clean Ru(0001), bis(ethylcyclopentadienyl)ruthenium adsorbed on a full inhibitor layer of benzotriazole (bound by benzotriazole → C6H5N3*; 1.9 per nm²), supercell area 1.57 nm², p_gas = 10 Pa by transition-state theory on r²SCAN+rVV10 (remark: not checked against measurements; with estimated vibrations) → log10 of the equilibrium fractional coverage of the molecular (non-dissociated) precursor state at 250 °C, ignoring its reactions -4.1
α-cristobalite SiO2(101) with 4.9 single silanols per nm², S atom (in Cl2HMoOS; bonded to H and Mo; accepting an H bond from O) of the adsorbed product of the step O-MoOCl3* + H2S → O-MoOCl2(SH)* + HCl (earlier: MoOCl4 binds at O-H and loses Cl as HCl), coverage 0.61 per nm² by PBEsol ΔSCF on r²SCAN+rVV10 geometries (remark: its lab check passed, but had no case like this; the product may have lower forms) → BE(S 2p3/2) relative to E_vac of the surface prior to adsorption (single-line experimental calibration) 168.37 eV
the reaction Cu(dmap)* → Cu(CH3N(CH3)CH2C(CH3)O)* + H* on Cu(111), dmap: 1-dimethylamino-2-propoxide by RPBE//rev-vdW-DF2 (remark: this method puts whole depositions too far uphill) → reaction energy with each species adsorbed separately -0.01 eV
NiW₂P₃ [C2/m, #12], r2SCAN-relaxed structure, b < c < a by HSE06 → average Fermi velocity 4.42 ×10⁵ m/s
IrSi [Pnma], 0.2 at.% excess Ir by r²SCAN + dilute-defect thermodynamics (remark: this method missed its lab check on diffusion in compounds; the perfect crystal would probably distort at 0 K; a lower path may exist; the crystal distorts easily, so it may depend on the cell; may not be converged with the cell's size) → Q_eff (E_f + Em) for diffusion via Si interstitials, ∥ a, 300 °C 5.28 eV
the aqueous oxidation of the Ge-Si bond of GeH(SiH3)2-SiH3 (a cluster model of SiGe) by HO2⁻, 3 further explicit waters, etchant at 1 mol/L, multistep oxidation by B3LYP-D4/C-PCM (remark: this method missed its lab check; ωB97M-V's barriers for Ge and SiGe are far above those from measured etch rates) → Gibbs energy change at 25 °C on going from the structure at the foot of the ωB97M-V barrier to the one at its top 49.3 kJ/mol
elementary step CO₂* → CO* + O* at the Al/Rh-terminated (110) surface of RhAl by harmonic transition-state theory on optB88-vdW//rev-vdW-DF2 (remark: the same calculation in rev-vdW-DF2 missed its lab check on barriers) → log10 of the forward rate constant in s⁻¹ at 200 °C 9.4, log10 of the forward rate constant in s⁻¹ at 300 °C 10.1, log10 of the forward rate constant in s⁻¹ at 400 °C 10.7, log10 kb (s⁻¹ per site, unit coverages) at 300 °C -1.7, log10 of the fraction of gas-phase collisions with the surface that lead to reaction at 300 °C -1.5
amorphous HfO2 with 6.7 OH per nm², reaction [CH3O3S]* + Hf(NMe2)4 → NMe2* + [CH3O3S]Hf(NMe2)3* (Hf(NMe2)4 = tetrakis(dimethylamido)hafnium) at a full inhibitor layer of methanesulfonic acid (bound by MeSO3H + OH* → CH3SO3* + H2O; 4.2 per nm²), 1.19 nm² cell, gas at 10 Pa by transition-state theory on ωB97M-V//r²SCAN+rVV10 (remark: not checked against measurements; from a constrained structure, not a true saddle; in the adsorbed product the ligand only bridges to the surface; one patch of a glass that a learned potential made; the constraint may raise the top; the product can fall back, so it assumes a further step that takes 1 s; with estimated vibrations) → log₁₀ of the net reaction rate per surface site (s⁻¹) at 150 °C, side reactions ignored -28.3, log₁₀ of the net reaction rate per surface site (s⁻¹) at 250 °C, side reactions ignored -26.9, log₁₀ of the net reaction rate per surface site (s⁻¹) at 350 °C, side reactions ignored -25.9
diamond (C), substitutional niobium (Nb_C), chemical potentials referenced to the elemental phases by HSE06 (remark: a hybrid suits this metal reservoir poorly; not checked against measurements) → defect formation enthalpy with the Fermi energy at midgap 13.25 eV, stable charge state q at midgap EF 0.00 e, formation energy E_f of the defect with charge +1 for a Fermi level at the top of the valence band 10.78 eV, formation energy E_f of the defect with charge 0 for a Fermi level at the top of the valence band 13.25 eV
rutile TiO₂, copper interstitial defect (Cuᵢ), optimal growth conditions for doping, Cu at 0 eV on a chemical-potential scale where the pure element is 0 by r²SCAN with HSE06 band edges + a polaron self-interaction correction (remark: a lower state may be missing; not checked against measurements) → formation energy E_f of the defect with charge 0 for a Fermi level at the top of the valence band 2.65 eV
monoclinic (P21/c) HfO2 with Si on 6.25% of the cation sites, clamped to the polar phase's (111) plane at -1% biaxial strain, in its own lowest orientation, one quasi-random Hf30Si2O64 cell by LDA (remark: not checked against measurements; the monoclinic phase is strongly distorted) → mean static relative permittivity at constant strain 21.5, static permittivity normal to the film at fixed strain, with its long axis at about 55° to the film's normal, its twofold axis at about 55° to the film's normal and the normal within its acute angle 19.3, mean high-frequency relative permittivity 4.89, lowest principal clamped static permittivity ε^S 15.3, intermediate principal clamped static permittivity ε^S 21.0, largest principal static dielectric constant at fixed strain 28.1
Rh(111)/Si-terminated 3C-SiC(111) coincidence interface containing P, Γ = 1/0.75 atoms/nm², 4:3 interface supercell, twisted by 30°, SiC lattice strained 0.7% and 0.7% by RPBE (remark: the same calculation in r2SCAN missed its lab check; an idealized interface, with no sites tried inside the SiC; the conductor would break within itself first) → Rice-Wang change in cleavage work per impurity atom (negative when embrittling), impurity left on the Rh side of the cleaved interface -1.13 eV
bare β-Ga2O3(010), Cl atom (in ClMoO2; bonded to Mo, and to Ga of the surface) of the adsorbed product of the step MoO2Cl2 → MoO2Cl* + Cl*, coverage 0.73 per nm² by r²SCAN ΔSCF on r²SCAN+rVV10 geometries (remark: its lab check passed, but had no case like this; the surface is metastable, as it has a lower form; the product may have lower forms) → BE(Cl 2p3/2) relative to E_vac of the surface prior to adsorption (single-line experimental calibration) 205.11 eV
gas-phase dissociation AsH2(NMe2)⁺ → AsH(NMe2) + H⁺ by ωB97M-V//ωB97X-D3(BJ) (remark: not checked against measurements) → dissociation energy (T = 0 K) 8.54 eV
B11 CuTi by RPBE → unit cell dimension a 3.1539 Å, unit cell dimension c 5.9845 Å [experimental value: a = 3.13, c = 5.91 Å (γ, tetragonal, X-ray powder diffraction)]
polar orthorhombic (Pca21) ZrO2 with La on 6.25% of the cation sites and H on 3.12% of the anion sites, stress-free, one quasi-random Zr30La2O62H2 cell by LDA (remark: not checked against measurements) → a-axis length 5.234 Å, b lattice parameter 5.045 Å, c-axis length 5.068 Å
a-InGaZnO₄ model prepared by cooling at 3 K/ps, O atom (neighbours In at 2.06 Å (which has 6 O), In at 2.07 Å (5 O), In at 2.09 Å (5 O)), non-defective cell, melt-quench realization 2, spectrum broadened by 1 eV, photon energies calibrated using the experimental ZnO peak by LAK with a full core hole on r²SCAN geometries (remark: such values missed their lab check; a learned potential made the glass) → location of the 5th of 5 maxima in the O K-edge absorption cross-section 546.8 eV
atomic H adsorbed on Ir(211) precovered with 5.5 H per nm², 1.82 nm² cell by optB88-vdW//rev-vdW-DF2 (remark: the same calculation in rev-vdW-DF2 missed its lab check on clean surfaces) → E_form (ref. H₂(g)) -0.38 eV
gas-phase ion-pair formation e⁻ + (SiMe2OMe)2O → CH3Si(O)(CH3)OSi(CH3)2OCH3⁺ (rearranged) + CH3⁻ + e⁻, parent molecule: 1,3-dimethoxytetramethyldisiloxane by B2GP-PLYP-D3(BJ)//ωB97X-D3(BJ) (remark: not checked against measurements) → thermodynamic energy threshold E_thr at 0 K 8.75 eV
reaction H2O* + O* → 2 OH* on Si-terminated MnP-type RhSi(011) (axes b < a < c) by harmonic transition-state theory on optB88-vdW//rev-vdW-DF2 (remark: the same calculation in rev-vdW-DF2 missed its lab check on barriers; the barrier may be too low, as DFT didn't follow the whole path) → log10 kb (s⁻¹ per site, unit coverages) at 300 °C -4.3
H-terminated Ge(001)-(2×1) under −1.5% in-plane strain, reaction H* + H* → H2(g) (recombinative desorption; both atoms leave one Ge atom) with both atoms from the first of two neighbouring top atoms that aren't dimerised (GeH-H and GeH-H), 2.48 nm² simulation cell by HSE06-D3(BJ)//r²SCAN+rVV10 (remark: not checked against measurements) → reaction energy to the separated products 0.92 eV, ΔE_rxn (adsorbed products, before desorption) 1.01 eV
zinc-blende SiGe, cobalt-for-silicon substitution (Co_Si), ordered alloy, lowest-energy configuration for each charge state by DD-r²SCAN (remark: not checked against measurements) → ε(-/2-) − Ev 0.65 eV, pressure coefficient of the (-1/-2) transition level relative to the valence band maximum 13 meV/GPa, linear pressure coefficient of E_CBM − ε(-1/-2) -30 meV/GPa
clean NiSi(010) (Pnma setting, b the shortest axis), intact adsorbed thiophene, adsorption density 0.89 nm⁻² by r²SCAN on r²SCAN+rVV10 geometries (remark: the thin slab distorts; the surface is metastable, as it has a lower form) → work function with the adsorbate present 3.99 eV
gas-phase addition of BH₃ to WOF₄ to form WH(BH₂O)F₄ by PBE0-D3(BJ)//ωB97X-D3(BJ) (remark: not checked against measurements) → molar reaction enthalpy ΔrH at T = 298 K -27.2 kJ/mol
SiO₂/Si(001) (model 4), Si dangling bond (backed by three O) (charge +1; 4.3 Å into the amorphous SiO2 from the interface; nearest its centre are Si at 0.0 Å, O at 1.6 Å and O at 1.6 Å) in a stack by PBEsol on HSE06 geometries (remark: atoms' shifts narrowly missed their lab check; one small model of the interface) → defect-induced initial-state ΔEB(Si 2p) for one atom at a distance of 0.0 Å from the defect center 2.49 eV, change in O 1s binding energy on introducing the defect (initial-state model, 2-atom average for the lower-valued of 2 kinds of site 1.6 Å from the defect centre) 1.53 eV, defect-induced initial-state O 1s binding-energy shift for one atom 1.6 Å from the defect center (higher-valued of 2 site types at that distance) 1.58 eV, defect-induced initial-state ΔEB(O 1s) for one atom at a distance of 1.8 Å from the defect center 3.18 eV, defect-induced initial-state ΔEB(Si 2p) for one atom at a distance of 2.5 Å from the defect center 1.77 eV, defect-induced initial-state Si 2p binding-energy shift averaged over 2 atoms 3.1 Å from the defect center 0.82 eV
GaN (P63mc) with Cd on 6.25% of the Ga sites (2.7×10²¹ cm⁻³), periodic array of neutral dopants, at the undoped r2SCAN lattice, no spin-orbit coupling by TASK on r²SCAN geometries (remark: not checked against measurements) → calculated Eg (undoped host) 2.987 eV
1H-NbS₂ monolayer, free-standing, with one top-side S point vacancy and one K atom by RPBE on rev-vdW-DF2 geometries (remark: not checked against measurements) → out-of-plane diffusion barrier across the sheet from the top side, from the landing site 6.07 eV, crossing barrier from the lower face to the upper face, with the landed adatom as initial state 6.10 eV
N at the Cu(111)/TaN(0001) coincidence interface with Ta-terminated WC-type TaN, substituting on the most open Cu site, one solute atom per 0.66 nm², matched at 4:3 surface cells, rotated by 30°, TaN strained by -0.6% and -0.6% by r2SCAN (remark: not checked against measurements; an idealized interface, with no sites tried inside the TaN; the solute relaxes over 1 Å off that site) → solute segregation energy, referenced to an interstitial site in bulk Cu (negative values favour segregation) -2.42 eV
gas-phase reaction AgMe → Ag + Me by a collision-limit estimate on r²SCAN-D4//PBE0-D3(BJ) (remark: not checked against measurements) → upper limit of log10 k∞ (k∞ in s⁻¹) at 200 °C -3.3, upper limit of log10 k∞ (k∞ in s⁻¹) at 300 °C 0.1, upper limit of log10 k∞ (k∞ in s⁻¹) at 400 °C 2.5
the gas-phase dissociative electron attachment e⁻ + TeH(SiH3) → Te(SiH3)⁻ + H by r²SCAN-D4//ωB97X-D3(BJ) (remark: not checked against measurements) → thermodynamic energy threshold E_thr at 0 K 0.31 eV
solid Pb(C6H12NS2)2 (C6H12NS2 has SMILES CCN(C(=S)[S-])C(C)C), 2 formula units per primitive cell of the C2/c molecular crystal by rev-vdW-DF2 → crystal density 1.966 g/cc, lattice parameter along the unique axis 9.496 Å
amorphous Si3N4 with 4.3 NH2 and 4.3 NH per nm², trimethoxy(propyl)silane adsorbed, 1.16 nm² cell by r²SCAN+rVV10 (remark: not checked against measurements; one patch of a glass that a learned potential made; the slab has a lower form) → energy of molecular adsorption, with negative values meaning bound -0.92 eV